Computed values

bare Si(001)-2×1, band of the wag of SiH2 bonded to Si (mixed with the wag of H bonded to two Si; one mode per cell) at the reacting site after the step Si2H6(g) → Si2H5* + H* (at the two atoms of one dimer (bare Si and bare Ge)), cell area 2.4 nm² by PBEsol (remark: not checked against measurements; the product may have lower forms; rough, from few k-points) → infrared intensity (per cell, summed over both in-plane directions) 230 km/mol
methylated amorphous SiO2 with 2.8 Si-CH3/nm² and 1.4 OH/nm² (model of SiOCH), reaction O-H* + SiH2I2 → O-SiHI2* + H2, 1.45 nm² supercell by ωB97M-V//r²SCAN+rVV10 (remark: not checked against measurements; one patch of a glass that a learned potential made; the slab may have a lower form) → reaction energy (from the separated reactants to the adsorbed products) -1.37 eV, reaction energy (from the separated reactants to the separated products) -1.32 eV, desorption energy of the gaseous product 0.05 eV
process WF4Cl(g) + e⁻ → WF3Cl(g) + F⁺(g) + 2e⁻ by B2GP-PLYP-D3(BJ)//ωB97X-D3(BJ) (remark: not checked against measurements; a ground state's spin is unsure) → thermochemical threshold energy at 0 K 22.21 eV
RhF6 adsorbed on the Al/Rh termination of RhAl(110) by rev-vdW-DF2 (remark: this method missed its lab check on binding energies; some starts fell apart, so it may be short-lived) → harmonic free energy of adsorption at 10 Pa (200 °C) -4.24 eV, harmonic free energy of adsorption at 10 Pa (300 °C) -4.01 eV, harmonic free energy of adsorption at 10 Pa (400 °C) -3.78 eV
hydroxylated monoclinic ZrO2(-111) facet bearing 4.5 bridging OH groups per square nanometer, MoO2Cl2 adsorbed on a full inhibitor layer of butanal (bound by butanal + H* → C4H9O*; 3.0 per nm²), surface cell area 1.33 nm², p = 10 Pa by transition-state theory on ωB97M-V//r²SCAN+rVV10 (remark: not checked against measurements; it binds more strongly between the inhibitors; rates may be too high at low temperature; with estimated vibrations) → log10 of the equilibrium fractional coverage by the intact molecule, ignoring reactions (400 °C) -3.9
Ag_Ta substitutional defect in amorphous Ta50Si20N30, mean across local environments, one per site by RPBE on r²SCAN geometries (remark: not checked against measurements; a learned potential made the glass; some hops differ from the host atom's; sites were chosen for an easy hop of the host's atom) → binding energy to a neighbouring Ta vacancy (positive if they attract) 0.56 eV
rutile (TiO2), substitutional Ni on the Ti site by G₀W₀@r²SCAN + r²SCAN relaxation energies (remark: less sure for a partly filled d or f shell; the host's gap is unsure; not converged with the cell's size; not checked against measurements) → transition level above valence band (0/-1) 0.89 eV
hydroxylated wurtzite ZnO(0001) with a bridging OH density of 5.6 × 10¹⁴ cm⁻², surface O atom (bonded to H and Zn, and to Al of the adsorbate; donating an H bond to O; 0.6 Å above the adsorbate-free surface's top heavy atom; one of 2 alike) beside reacted AlMe2Cl (split into C2H6Al (on O) and Cl (on Zn)), adsorbed at a surface density of 0.92 × 10¹⁴ per cm² by r²SCAN+rVV10 (remark: the slab has an unscreened polarization field; other products may be lower) → bond length O-H 0.98 Å, bond length O-Zn 1.98 Å, bond length O-Al (to the adsorbate) 1.81 Å, hydrogen-bond length from H to its acceptor (donated to O) 1.89 Å
hcp Ru(0001) / 7 atomic planes of bcc Ta(110) / hcp Ru(0001) junction, stack listed bottom to top, 11:9:11 surface unit cells, maximum strain 0.1%, twist between close-packed rows of successive crystals 5° then 5° by r2SCAN (remark: this method missed its lab check; an idealized interface) → work of adhesion (between the Ta and the upper Ru) 5.36 J/m²
gas-phase dissociative electron attachment e⁻ + ZrCpH2 → ZrH2 + Cp⁻ by PBE0-D3(BJ)//ωB97X-D3(BJ) (remark: not checked against measurements) → thermochemical threshold energy at 0 K 2.86 eV
non-crystalline Ga-Zn oxide of metal composition Ga:Zn = 5:1, O atom (bonded to 2 Ga at 1.77 to 1.78 Å), quenched sample no. 1, free of defects by r²SCAN with semicore states (remark: such values missed their lab check; a learned potential made the glass) → quadrupole coupling C_Q of ¹⁷O -4.89 MHz
gas-phase reaction [Ca(NH2)2]2 → 2 Ca(NH2)2 by a collision-limit estimate on ωB97M-V//PBE0-D3(BJ) (remark: not checked against measurements) → log10 of an upper bound on the high-pressure rate constant in s⁻¹ (200 °C) -12.2, log10 of an upper bound on the high-pressure rate constant in s⁻¹ (300 °C) -6.6, log10 of an upper bound on the high-pressure rate constant in s⁻¹ (400 °C) -2.7